Calculated properties

crystal & space group & functional & GH [GPa] & VRH-averaged elastic modulus E [GPa] & C11 [GPa] & C12 [GPa] & C13 [GPa] & C33 [GPa] \\
\hline
LiGaSnS4 & I-4 & PET-OMAD-S (machine-learned potential) & 14.45 & 36.35 & 35.99 & 10.69 & 25.93 & 46.58 \\